Calculated properties

When C12H14O16Zn3(100) surface (space group P-1) (terminated by ZnO over H) is calculated with r2SCAN+rVV10, the specific surface energy is 0.49 J/m2.